Hf2Zr6ON (#225) by rSCAN → near-Fermi-level density of states (DOS, window half-width ≈ 0.2 eV) 0.772 states/eV per atom
Sr5CaMg4 (#123) by vdW-DF-cx → near-Fermi-level density of states (DOS, window half-width ≈ 0.2 eV) 0.946 states/eV per atom
Ti2VSSe5 (#156), sheared by +3% between the [11-20] and [1-100] axes by OFR2 → near-Fermi-level density of states (DOS, window half-width ≈ 0.2 eV) 0.353 states/eV per atom, DOS spin polarization near EF 39.37 %, largest atomic spin magnetic moment 1.237 μ_B
TaNbSi3C5 (#156) by DFT-PBEsol → near-Fermi-level density of states (DOS, window half-width ≈ 0.2 eV) 0.346 states/eV per atom
ZrPtAl (P-62m) by DFT-r2SCAN (remark: doubtful: it relaxed to a cell whose proportions differ from the given one's by over 8%) → near-Fermi-level density of states (DOS, window half-width ≈ 0.2 eV) 0.606 states/eV per atom
MnSn2 (#140), +1.2% biaxial strain parallel to (110) by DFT-r2SCAN → near-Fermi-level density of states (DOS, window half-width ≈ 0.2 eV) 0.594 states/eV per atom, DOS spin polarization near EF -34.07 %, largest atomic spin magnetic moment 3.723 μ_B, strain-induced change in total energy 1.838 meV per atom, average of the two in-plane principal stresses (tension taken as positive) 1.228 GPa; vs expt.: unstrained MnSn2 (tetragonal, I4/mcm): ordered moment = 2.3 μB (for Mn, neutron diffraction)
TiPdGe (P-62m), -1% uniaxial strain along [1-100] by DFT-PBEsol → near-Fermi-level density of states (DOS, window half-width ≈ 0.2 eV) 0.553 states/eV per atom, strain-induced change in total energy 0.875 meV per atom, applied uniaxial stress (σ > 0 for tension) -1.701 GPa
V3In (#123) by r2SCAN+SOC → near-Fermi-level density of states (DOS, window half-width ≈ 0.2 eV) 0.655 states/eV per atom, average band velocity magnitude at EF 2.747 10⁵ m/s
NbW5Mo (#42) by DFT-r2SCAN → near-Fermi-level density of states (DOS, window half-width ≈ 0.2 eV) 0.394 states/eV per atom
Mn2Pd4InPb (R-3m) by DFT-HSE06 → near-Fermi-level density of states (DOS, window half-width ≈ 0.2 eV) 0.277 states/eV per atom, DOS spin polarization near EF -7.87 %, largest atomic spin magnetic moment 4.506 μ_B
PtNi3SiGe (#187), at the lattice parameters of CoNi3SiGe by DFT-HSE06 → near-Fermi-level density of states (DOS, window half-width ≈ 0.2 eV) 0.308 states/eV per atom
Ga2AlBP3Sb (#156), -0.75% biaxial strain parallel to (0001) by r2SCAN-L → near-Fermi-level density of states (DOS, window half-width ≈ 0.2 eV) 0.141 states/eV per atom
Mg3Cu4Al (#139) by DFT-HSE06 → near-Fermi-level density of states (DOS, window half-width ≈ 0.2 eV) 0.200 states/eV per atom
NbMoPt6 (#123), -0.5% biaxial strain parallel to (001) by LDA (VWN) → near-Fermi-level density of states (DOS, window half-width ≈ 0.2 eV) 1.353 states/eV per atom, DOS spin polarization near EF 7.82 %, largest atomic spin magnetic moment 0.620 μ_B
PdPt2NiGe2 (#156), at 4.5 GPa by N12 → near-Fermi-level density of states (DOS, window half-width ≈ 0.2 eV) 0.424 states/eV per atom
Cu7Ag (P-6m2), +0.75% biaxial strain in the (10-10) plane by PBEsol+D3 → near-Fermi-level density of states (DOS, window half-width ≈ 0.2 eV) 0.329 states/eV per atom
LiCoN (Pmn21), +1.5% biaxial strain in the (010) plane by DFT-HSE06 → near-Fermi-level density of states (DOS, window half-width ≈ 0.2 eV) 0.288 states/eV per atom
RuNiF6 (R-3) by DFT-r2SCAN → near-Fermi-level density of states (DOS, window half-width ≈ 0.2 eV) 0.632 states/eV per atom, DOS spin polarization near EF -100 %, largest atomic spin magnetic moment 1.758 μ_B
Au4Ge (I-42m), on the lattice of Au4Si by DFT-r2SCAN → near-Fermi-level density of states (DOS, window half-width ≈ 0.2 eV) 0.112 states/eV per atom
6R-TaS2 (R3m), -2.4% uniaxial strain along [1-100], other dimensions held by r2SCAN+D3(BJ) → near-Fermi-level density of states (DOS, window half-width ≈ 0.2 eV) 0.535 states/eV per atom, strain-induced change in total energy 7.515 meV per atom, applied uniaxial stress (σ > 0 for tension) -5.227 GPa
Mg3Ag2P2S (#123) by DFT-PBEsol → near-Fermi-level density of states (DOS, window half-width ≈ 0.2 eV) 0.366 states/eV per atom
FeCr2Te4 (#12) by DFT-PBEsol → near-Fermi-level density of states (DOS, window half-width ≈ 0.2 eV) 0.581 states/eV per atom, DOS spin polarization near EF 55.28 %, largest atomic spin magnetic moment 2.880 μ_B
NbMoTe4 (#38) by r2SCAN+rVV10 → near-Fermi-level density of states (DOS, window half-width ≈ 0.2 eV) 0.540 states/eV per atom
Zr5NiZn4 (#123), +1.6% biaxial strain parallel to (001) by DFT (LDA) (remark: doubtful: the average over energy may be far from the value at the Fermi level itself, and can even change the other way) → near-Fermi-level density of states (DOS, window half-width ≈ 0.2 eV) 0.795 states/eV per atom
Ti3Pd2PtIn3 (#189), under uniaxial strain of +2.4% in the [0001] direction by DFT-HSE06 → near-Fermi-level density of states (DOS, window half-width ≈ 0.2 eV) 0.296 states/eV per atom, largest atomic spin magnetic moment 0.736 μ_B
Sr2HfMoO6 (#225) by DFT (LDA) → near-Fermi-level density of states (DOS, window half-width ≈ 0.2 eV) 0.382 states/eV per atom
SrCoCuZn (#160) by vdW-DF-cx → near-Fermi-level density of states (DOS, window half-width ≈ 0.2 eV) 0.923 states/eV per atom, average band velocity magnitude at EF 2.470 10⁵ m/s, DOS spin polarization near EF -32.36 %, largest atomic spin magnetic moment 0.569 μ_B
Ga2TeS (#123), at 4 GPa by DFT-PBEsol → near-Fermi-level density of states (DOS, window half-width ≈ 0.2 eV) 0.330 states/eV per atom, average band velocity magnitude at EF 9.163 10⁵ m/s
NiSc (#221) by DFT-PBEsol → near-Fermi-level density of states (DOS, window half-width ≈ 0.2 eV) 0.640 states/eV per atom, average band velocity magnitude at EF 6.202 10⁵ m/s
MgLaAgGa2 (#119), at the lattice parameters of MgLaAgSi2 by optB88-vdW → near-Fermi-level density of states (DOS, window half-width ≈ 0.2 eV) 0.468 states/eV per atom
ScTe2 (#71) by DFT (LDA) → near-Fermi-level density of states (DOS, window half-width ≈ 0.2 eV) 0.342 states/eV per atom
BaLaTi2O5 (#123) by WC → near-Fermi-level density of states (DOS, window half-width ≈ 0.2 eV) 0.379 states/eV per atom